Computed values

We ran DFT-r2SCAN on Ge3Tc2Zr3 in Cmcm and found that its formation energy is -0.6 eV/atom.
When Li2TiGeB2O8 in I-4 is calculated with an optimally tuned hybrid (PBE-based, with a spin-orbit correction), the computed excess of the least direct gap over the band gap, by the optimally tuned hybrid is 0.15 eV.
We ran r2SCAN+rVV10 on RbTl2BS3 in P21/m and found that its change of the mean refractive index with pressure is 73.96 10⁻³ per GPa, its largest acousto-optic figure of merit for longitudinal sound is 272.9 10⁻¹⁵ s³/kg and its largest Brillouin figure n⁷p²/ρv is 3737.5 10⁻⁹ m² s/kg.
Measurements on N2SeTh2 (Ce2O2S type, P-3m1) find a density of 9.43 g/cm³ (X-ray density, X-ray diffraction). When N2SeTh2 in P6_3/mmc is calculated with DFT-HSE06, the computed least direct gap is 2.44 eV and the density is 9.38 g/cm³.